Simulation summary

At the r2SCAN on HSE06 geometries level, a vacancy of Si next to interstitial H in zinc-blende SiGe (space group F-43m) (an ordered alloy, charge 0, spin 1/2, about Cs symmetry, nucleus: Si with 4 Ge at 2.40 Å, 6.05 Å from the atom with the most spin) shows a N↑ − N↓ in the atom's Voronoi cell of 0.017 electrons.

At the r²SCAN level, interstitial Cu in rhombohedral BaTiO3 (space group R3m) shows a QTAIM charge of the Cu atom with the defect in the +3 charge state of 1.19 e, a QTAIM charge of the Cu atom with the defect in the +2 charge state of 1.04 e and a QTAIM charge of the Cu atom with the defect in the +1 charge state of 0.69 e.

According to HSE06 on r2SCAN geometries, an O atom (bonded to 1 Ga and 2 Zn; to 1 Ga and 3 Zn without the defect; 2.85 Å from the defect) at an O vacancy (charge 0; the missing O was bonded to 1 Ga and 3 Zn; nearest metals Zn at 1.7 Å, Ga at 1.8 Å, Zn at 2.2 Å, Zn at 3.3 Å and Zn at 3.5 Å) in InGaZnO₄ in a low-density amorphous state at 5.53 g/cm³ (remark: such values missed their lab check; a learned potential made the glass) has an oxygen-17 quadrupolar coupling C_Q of 4.51 MHz.

At the r²SCAN level, an O atom (neighbours Zn at 1.93 Å (which has 4 O), Zn at 1.95 Å (3 O), In at 2.01 Å (5 O); 2.89 Å from the defect) at an O vacancy holding one H (charge +1; as H on metal; the missing O was bonded to 4 Zn; nearest metals Zn at 1.8 Å, Zn at 1.8 Å, Zn at 2.4 Å, Zn at 2.9 Å and Zn at 3.1 Å) in amorphous ternary oxide containing indium and zinc in a mole ratio of 1 to 5 (remark: not checked against measurements; a learned potential made the glass; without the cell's charged background, about 0.2 eV higher per unit of positive charge; with the core hole its sign may differ) shows an initial-state O 1s core-level binding energy shift relative to the O average in the defect-free film of -0.90 eV and an initial-state ΔBE(O 1s) vs. the same atom without the defect of -0.87 eV.

According to ωB97M(2) with measured sublimation enthalpies, the reaction Ir(C2H4)2(acac)(g) + 47/2 O3(g) → Ir(s) + 9 CO2(g) + 47/2 O2(g) + 15/2 H2O(g) (acac: acetylacetonate) (remark: the same calculation in ωB97M-V missed its lab check) has a ΔrH(298 K) of -95.00 eV.

According to ωB97M-V/C-PCM//B3LYP-D4, the aqueous cleavage of the Ge-Ge bond of GeH2(GeH3)-GeH3 (a cluster model of germanium) by water (helped by F⁻) (direct reaction in 1 M etchant without forming an adduct, 3 extra explicit solvent waters) (remark: this method missed its lab check; the change with temperature is unreliable; ωB97M-V's barriers for Ge and SiGe are far above those from measured etch rates) has a log₁₀(k_TST/s⁻¹) per bond (80 °C, [etchant] = 1 M) of -11.4.

According to TASK, H interstitial near the m-HfO₂(001)/a-SiO₂ interface (3.4 Å from interface 2 in a-SiO₂, bonded to 1 O for q = +1 and to 1 Si for q = -1) (remark: one site in one model; its depth differs with its charge; the same calculation in HSE06 missed its lab check) has a disproportionation energy U_eff for 2 D^q → D^(q+1) + D^(q−1), q = 0 of -3.03 eV.

At the RPBE//rev-vdW-DF2 level, the reaction Ru(dmpd)2(g) + 4 chd(g) → Ru(s) + 4 cyclo[CH2CH2CH2CH2CHCH](g) + 7/3 C6H6(g) (chd: 1,3-cyclohexadiene, dmpd: 2,4-dimethylpentadienyl) (remark: this method missed its lab check, putting depositions too far uphill) shows an electronic energy of reaction of -4.86 eV, a thermodynamic driving force as ΔG of reaction at 200 °C, each gas at 1 bar of -5.39 eV, a thermodynamic driving force as ΔG of reaction at 300 °C, each gas at 1 bar of -5.52 eV and a thermodynamic driving force as ΔG of reaction at 400 °C, each gas at 1 bar of -5.64 eV.

At the PBE0-D3(BJ) on r2SCAN+rVV10 geometries level, the reaction Si-O + NH3 → Si-NH2 + H-O of one molecule with one Si-O bond in porous organosilicate glass (SiCOH) with a CH3:Si ratio of 2:3 (Si₂₇C₁₈O₄₅H₅₄ model) (site selected as typical, Si–O distance 1.63 Å, first shell of 4 O for the attacked Si and 2 Si for the leaving O, Si–O–Si = 137°) (remark: barely checked against measurements; the glass is a bond-switching model; probably about 0.2 eV too low, to judge by coupled cluster on molecules) shows an energy of the activated complex relative to the free gas and the bare glass of 1.63 eV and an Ea (from the molecule's lowest state next to the bond) of 1.41 eV.

According to r²SCAN, cubic germanium (Ge) (space group #227) (under (110)[001] shear, all other stress components relaxed) has a strain perpendicular to the slip plane at a shear strain of 1.4% of 0.0 %, a strain perpendicular to the slip plane at a shear strain of 3.5% of 0.0 %, a strain perpendicular to the slip plane at a shear strain of 7% of 0.1 %, a strain perpendicular to the slip plane at a shear strain of 10.5% of 0.2 %, a strain perpendicular to the slip plane at a shear strain of 14% of 0.3 % and a strain perpendicular to the slip plane at a shear strain of 17.5% of 0.6 %.

At the HSE06 on r2SCAN geometries level, a Ga atom (bonded to 5 O; 3.88 Å from the defect) at interstitial H (charge +1; as a hydroxyl; nearest metals Zn at 2.3 Å, Ga at 2.5 Å, In at 2.7 Å, Zn at 2.8 Å and Ga at 3.0 Å) in a-InGaZnO (In:Ga:Zn = 1:2:1) (remark: such values missed their lab check; a learned potential made the glass; includes a lasting rearrangement of the glass) shows a ⁷¹Ga C_Q of 11.0 MHz.

According to PBEsol on rescaled r2SCAN geometries, an isolated 0.66 nm thick (111) slab of cubic rhodium metal (Rh) (space group #225) (3 atomic layers thick, [12̄1] transport direction, T = 300 K) (remark: not checked against measurements) has a conductance per unit width in the ballistic limit of 17.4 G₀/nm, a Sharvin conductance per unit cross section GSh/A of 2.06 ×10¹⁵ S/m², an area-normalized ballistic conductance relative to bulk of 0.887 and a bulk-normalized conductivity (CRTA, same τ as bulk) of 0.682.